Li₃Mn₂S₆Ta (#12)
functional: r2SCAN meta-GGA
field gradient Vzz (Mn): 0.38 ×10²¹ V/m²
field gradient's asymmetry (Mn): 0.63
quadrupole coupling size (Mn): 2.99 MHz
highest NQR line (Mn): 0.842 MHz
field gradient Vzz (Ta): -1.63 ×10²¹ V/m²
field gradient's asymmetry (Ta): 0.68

CaGa2Te4 (I422)
functional: r2SCAN+rVV10
field gradient Vzz (Ca): 0.46 ×10²¹ V/m²
field gradient's asymmetry (Ca): 0.00
quadrupole coupling size (Ca): 0.459 MHz
highest NQR line (Ca): 0.098 MHz
field gradient Vzz (Ga): 1.04 ×10²¹ V/m²
field gradient's asymmetry (Ga): 0.30

SnGeSb2 (R-3m)
functional: r2SCAN+rVV10
field gradient Vzz (Sn): -1.11 ×10²¹ V/m²
field gradient's asymmetry (Sn): 0.00
field gradient Vzz (Ge): 0.19 ×10²¹ V/m²
field gradient's asymmetry (Ge): 0.00
quadrupole coupling size (Ge): 0.913 MHz
highest NQR line (Ge): 0.152 MHz

Cr₂RuSe₄ (#2)
functional: r2SCAN meta-GGA
field gradient Vzz (Ru): 7.27 ×10²¹ V/m²
field gradient's asymmetry (Ru): 0.37
quadrupole coupling size (Ru): 80.9 MHz
highest NQR line (Ru): 23.7 MHz

GeHfRh₄Zn₂ (#123)
functional: r2SCAN meta-GGA
field gradient Vzz (Hf): 1.47 ×10²¹ V/m²
field gradient's asymmetry (Hf): 0.00
quadrupole coupling size (Hf): 120 MHz
highest NQR line (Hf): 25.7 MHz
field gradient Vzz (Rh): -2.60 ×10²¹ V/m²
field gradient's asymmetry (Rh): 0.43

Fr3YbF6 (R-3m)
functional: r2SCAN meta-GGA
field gradient Vzz (F): 1.00 ×10²¹ V/m²
field gradient's asymmetry (F): 0.18

Ca₂CuPt₄Sn₃ (#115)
functional: r2SCAN meta-GGA
field gradient Vzz (Ca): 2.14 ×10²¹ V/m²
field gradient's asymmetry (Ca): 0.10
quadrupole coupling size (Ca): 2.11 MHz
highest NQR line (Ca): 0.452 MHz
field gradient Vzz (Cu): -0.66 ×10²¹ V/m²
field gradient's asymmetry (Cu): 0.00

CaYAgZn (P4mm)
functional: r2SCAN meta-GGA
field gradient Vzz (Ag): -2.94 ×10²¹ V/m²
field gradient's asymmetry (Ag): 0.00
field gradient Vzz (Zn): 0.73 ×10²¹ V/m²
field gradient's asymmetry (Zn): 0.00
quadrupole coupling size (Zn): 2.14 MHz
highest NQR line (Zn): 0.643 MHz

Ti2Ta4C3S3 (C2/c)
functional: r2SCAN meta-GGA
field gradient Vzz (Ti): 1.17 ×10²¹ V/m²
field gradient's asymmetry (Ti): 0.02
quadrupole coupling size (Ti): 6.98 MHz
highest NQR line (Ti): 1.50 MHz

PuTcB2 (Pnma)
functional: r2SCAN meta-GGA
field gradient Vzz (Tc): 13.2 ×10²¹ V/m²
field gradient's asymmetry (Tc): 0.03
quadrupole coupling size (Tc): 41.1 MHz
highest NQR line (Tc): 6.86 MHz
field gradient Vzz (B): -0.27 ×10²¹ V/m²
field gradient's asymmetry (B): 0.73

As₂CaFe₂ (#139)
functional: r2SCAN meta-GGA
field gradient Vzz (Ca): 0.57 ×10²¹ V/m²
field gradient's asymmetry (Ca): 0.23
quadrupole coupling size (Ca): 0.564 MHz
highest NQR line (Ca): 0.120 MHz
field gradient Vzz (Fe): -3.12 ×10²¹ V/m²
field gradient's asymmetry (Fe): 0.99

KSe₅Sr₂U (#71)
functional: r2SCAN+rVV10
field gradient Vzz (K): 0.87 ×10²¹ V/m²
field gradient's asymmetry (K): 0.72
quadrupole coupling size (K): 1.27 MHz
highest NQR line (K): 0.688 MHz
field gradient Vzz (Sr): -3.81 ×10²¹ V/m²
field gradient's asymmetry (Sr): 0.49

HfMgN₂ (#166)
functional: r2SCAN meta-GGA
field gradient Vzz (Mg): -0.03 ×10²¹ V/m²
field gradient's asymmetry (Mg): 0.00
quadrupole coupling size (Mg): 0.145 MHz
highest NQR line (Mg): 0.044 MHz
field gradient Vzz (Hf): 5.20 ×10²¹ V/m²
field gradient's asymmetry (Hf): 0.00

Mn6AlSi (P4/mmm)
functional: r2SCAN meta-GGA
field gradient Vzz (Al): -0.80 ×10²¹ V/m²
field gradient's asymmetry (Al): 0.00
quadrupole coupling size (Al): 2.83 MHz
highest NQR line (Al): 0.849 MHz
field gradient Vzz (Si): -0.96 ×10²¹ V/m²
field gradient's asymmetry (Si): 0.00

Li2IrCuH6 (P-3m1)
functional: r2SCAN meta-GGA
field gradient Vzz (Li): 0.159 ×10²¹ V/m²
field gradient's asymmetry (Li): 0.00
quadrupole coupling size (Li): 0.154 MHz
highest NQR line (Li): 0.077 MHz
field gradient Vzz (Cu): -10.5 ×10²¹ V/m²
field gradient's asymmetry (Cu): 0.00

La₂PSb₂Sc₂ (#139)
functional: r2SCAN+rVV10
field gradient Vzz (La): -11.7 ×10²¹ V/m²
field gradient's asymmetry (La): 0.00
quadrupole coupling size (La): 58.3 MHz
highest NQR line (La): 12.5 MHz
field gradient Vzz (Sc): -9.34 ×10²¹ V/m²
field gradient's asymmetry (Sc): 0.06

YAm3Ti4O12 (P1)
functional: r2SCAN+U
field gradient Vzz (Y): -5.94 ×10²¹ V/m²
field gradient's asymmetry (Y): 0.23

Ga₂In₃NiY₃ (#189)
functional: r2SCAN meta-GGA
field gradient Vzz (In): -9.43 ×10²¹ V/m²
field gradient's asymmetry (In): 0.35
quadrupole coupling size (In): 176 MHz
highest NQR line (In): 29.1 MHz
field gradient Vzz (Ga): -8.02 ×10²¹ V/m²
field gradient's asymmetry (Ga): 0.00

Zr2Ti4Co3C3 (C2/c)
functional: r2SCAN meta-GGA
field gradient Vzz (Zr): 2.96 ×10²¹ V/m²
field gradient's asymmetry (Zr): 0.05
quadrupole coupling size (Zr): 12.6 MHz
highest NQR line (Zr): 3.78 MHz

CoHf₂Sc (#63)
functional: r2SCAN meta-GGA
field gradient Vzz (Sc): -1.95 ×10²¹ V/m²
field gradient's asymmetry (Sc): 0.56
quadrupole coupling size (Sc): 10.4 MHz
highest NQR line (Sc): 2.15 MHz
field gradient Vzz (Hf): 11.6 ×10²¹ V/m²
field gradient's asymmetry (Hf): 0.57

CoPd₂Se₄ (#12)
functional: r2SCAN meta-GGA
field gradient Vzz (Co): 1.03 ×10²¹ V/m²
field gradient's asymmetry (Co): 0.48
quadrupole coupling size (Co): 10.5 MHz
highest NQR line (Co): 2.20 MHz

B₃ClEu₅O₉ (#20)
functional: r2SCAN meta-GGA
field gradient Vzz (Cl): -1.90 ×10²¹ V/m²
field gradient's asymmetry (Cl): 0.75
quadrupole coupling size (Cl): 3.76 MHz
highest NQR line (Cl): 2.05 MHz

Ge₄Mn₄YZr (#123)
functional: r2SCAN meta-GGA
field gradient Vzz (Y): -0.67 ×10²¹ V/m²
field gradient's asymmetry (Y): 0.00
field gradient Vzz (Zr): -2.98 ×10²¹ V/m²
field gradient's asymmetry (Zr): 0.00
quadrupole coupling size (Zr): 12.7 MHz
highest NQR line (Zr): 3.80 MHz

As₆Be₂Ca₃O₂₀Si₂Ti (#165)
functional: r2SCAN meta-GGA
field gradient Vzz (Si): -2.99 ×10²¹ V/m²
field gradient's asymmetry (Si): 0.00
field gradient Vzz (As): -28.1 ×10²¹ V/m²
field gradient's asymmetry (As): 0.48
quadrupole coupling size (As): 212 MHz
highest NQR line (As): 110 MHz

BrK₃O (#221)
functional: r2SCAN+rVV10
field gradient Vzz (K): -9.70 ×10²¹ V/m²
field gradient's asymmetry (K): 0.00
quadrupole coupling size (K): 14.2 MHz
highest NQR line (K): 7.08 MHz
field gradient Vzz (O): 0.00 ×10²¹ V/m²
field gradient Vzz (Br): 0.00 ×10²¹ V/m²

NbZn₁₆ (#63)
functional: r2SCAN meta-GGA
field gradient Vzz (Nb): -0.84 ×10²¹ V/m²
field gradient's asymmetry (Nb): 0.38
quadrupole coupling size (Nb): 6.50 MHz
highest NQR line (Nb): 1.07 MHz

LaRb₃Sb₂Te₆ (#12)
functional: r2SCAN+rVV10
field gradient Vzz (La): 4.03 ×10²¹ V/m²
field gradient's asymmetry (La): 0.10
quadrupole coupling size (La): 20.1 MHz
highest NQR line (La): 4.30 MHz
field gradient Vzz (Sb): -1.83 ×10²¹ V/m²
field gradient's asymmetry (Sb): 0.04

CoCuMnSe₃ (#11)
functional: r2SCAN+rVV10
field gradient Vzz (Cu): 1.54 ×10²¹ V/m²
field gradient's asymmetry (Cu): 0.88
quadrupole coupling size (Cu): 8.20 MHz
highest NQR line (Cu): 4.60 MHz
field gradient Vzz (Co): 5.09 ×10²¹ V/m²
field gradient's asymmetry (Co): 0.33

Ge₂LaMgZn₂ (#164)
functional: r2SCAN meta-GGA
field gradient Vzz (Ge): -3.13 ×10²¹ V/m²
field gradient's asymmetry (Ge): 0.00
quadrupole coupling size (Ge): 14.8 MHz
highest NQR line (Ge): 2.47 MHz

BiHfMg₁₄ (#187)
functional: r2SCAN meta-GGA
field gradient Vzz (Hf): -2.18 ×10²¹ V/m²
field gradient's asymmetry (Hf): 0.00
quadrupole coupling size (Hf): 177 MHz
highest NQR line (Hf): 38.0 MHz
field gradient Vzz (Bi): -8.45 ×10²¹ V/m²
field gradient's asymmetry (Bi): 0.00

Co₂SbSc₅ (#140)
functional: r2SCAN meta-GGA
field gradient Vzz (Co): -2.75 ×10²¹ V/m²
field gradient's asymmetry (Co): 0.74
quadrupole coupling size (Co): 27.9 MHz
highest NQR line (Co): 5.63 MHz
field gradient Vzz (Sb): 7.93 ×10²¹ V/m²
field gradient's asymmetry (Sb): 0.00

C₁₇H₁₆N₂O₄S (#2)
functional: r2SCAN+rVV10
field gradient Vzz (S): 16.5 ×10²¹ V/m²
field gradient's asymmetry (S): 0.54
quadrupole coupling size (S): 27.7 MHz
highest NQR line (S): 14.5 MHz